HfO2 in Pca21, Si on Hf's site, charge +1, spin 1/2, about C1 symmetry, nucleus: Si with 6 O at 1.78 to 1.87 Å, part of the defect, 1.78 Å from the atom with the most spin | HSE06 (remark: the electron may be partly the host's own; the isotropic part lacks core polarization) | ²⁹Si principal hyperfine coupling constant (smallest in magnitude) 31.0 MHz | middle principal silicon-29 HFC value by magnitude 32.4 MHz | ²⁹Si A-tensor eigenvalue of greatest magnitude 33.2 MHz